| Formula | Symmetry | Method | Remark | Result |
|---|---|---|---|---|
| Ca2Cu3ZnP4 | P-4m2 | r²SCAN | - | volume per atom 16.2 A^3/atom |
| Zr2SnSb2 | P4/mbm | r²SCAN | - | wavelength of the dip in R(λ) 540 nm; R_min at the reflectivity dip 46 % |
| FeInTeO6 | P42nm | HSE | - | theoretical lowest direct bandgap 3.40 eV; theoretical SOC-corrected band gap 3.41 eV |
| CaAgSn2 | Cmcm | r²SCAN | - | partial DOS of Ca 3d states at E_F per eV and Ca atom 0.25; partial DOS of Ag 4d states at E_F per eV and Ag atom 0.053; partial DOS of Sn 5s states at E_F per eV and Sn atom 0.056; partial DOS of Sn 5p states at E_F per eV and Sn atom 0.34 |
| Mg8AgAu2 | Immm | r²SCAN | - | CIELAB lightness L* 87; CIELAB a* -3; b* coordinate in CIELAB colour space -2; colour coordinate C* (CIELAB) 4 |
| Ru2In2Ga | P4/mbm | r²SCAN | - | bare Drude plasma energy 3.90 eV; smallest principal Drude plasma energy ħω_p 2.19 eV; ħω of the lowest plasmon 13.51 eV; fraction of incident sunlight absorbed by an opaque specimen 50 %; visible light transmittance of a 10 nm film 32 %; width of the hyperbolic frequency range 0.33 eV |
| Am(CO3)F | P-62m | r²SCAN | - | mean Bader atomic volume of americium 16.6 Å³; mean Bader atomic volume of carbon 3.0 Å³; mean Bader atomic volume of oxygen 13.1 Å³; mean Bader atomic volume of fluorine 11.8 Å³ |
| MnZrSe4 | C2/m | r2SCAN+rVV10 | - | electronic DOS at the Fermi energy 0.22 per eV per atom |
| KLaCr2O8 | P21/c | r²SCAN | - | ΔH_f -2.44 eV per atom |
| CaNi3AgB | P6/mmm | r²SCAN | - | partial DOS of Ca 3d states at E_F per eV and Ca atom 0.15; partial DOS of Ni 3d states at E_F per eV and Ni atom 0.28; partial DOS of Ag 4d states at E_F per eV and Ag atom 0.049; partial DOS of B 2p states at E_F per eV and B atom 0.21 |
| Rb2HoBiS4 | P2/m | r2SCAN+rVV10 shifted to the HSE06 gap | - | n_∞ 2.43; high-frequency dielectric constant ε_∞ 5.88; refractive index at 589 nm 2.60; long-wavelength refractive-index anisotropy 0.184; birefringence at 589 nm 0.246; Abbe number 10 |
| Tb2Ni2In | P4/mbm | r²SCAN | - | n(Tb 5d) per atom summed over filled states 2.3; normalized first moment of the occupied Tb 5d projected density of states about E_F -2.23 eV; n(Ni 3d) per atom summed over filled states 8.9; normalized first moment of the occupied Ni 3d projected density of states about E_F -1.75 eV; n(In 5s) per atom summed over filled states 1.2; normalized first moment of the occupied In 5s projected density of states about E_F -5.95 eV |
| LiCu2Sn | P63/mmc | r²SCAN | - | wavelength of the dip in R(λ) 580 nm; R_min at the reflectivity dip 33 % |
| CaCu9Ge4 | I4/mcm | r²SCAN | - | ε″ (interband, 3 eV) 12; ε″ (interband, 5 eV) 6.9 |
| Mg2Pd8Sb | C2/m | r²SCAN | metallic, and in good metals electrons carry most of the heat | ratio of bulk modulus to shear modulus 3.53; longitudinal elastic wave velocity (v_l) 4.44 km/s; shear-wave speed c_s 2.01 km/s; average sound velocity 2.27 km/s; Debye characteristic temperature 270 K; amorphous limit of the lattice thermal conductivity 0.75 W/m·K |
| BaIr2Sn4 | Pnma | r²SCAN | - | N(E_F) with SOC 0.32 per eV per atom |